Simulation summary

When MnNi6Zn (No. 225) is calculated with r²SCAN, the formation enthalpy is -0.1 eV atom⁻¹. We ran r²SCAN on Zr2Ir (No. 62) and found that its formation enthalpy is -0.8 eV atom⁻¹.